Computed values

r2SCAN predicts that AlAs (space group F$\bar{4}$3m) (in shear on (111) along [11-2], other stresses relaxed) has an Al-As bond length (most elongated bond of this type) under a shear strain of 38.5% of 2.532 Å, an Al-As bond length (most elongated bond of this type) under a shear strain of 42% of 2.540 Å, an Al-As bond length (most elongated bond of this type) under a shear strain of 45.5% of 2.549 Å and an Al-As bond length (most elongated bond of this type) under a shear strain of 49% of 2.558 Å.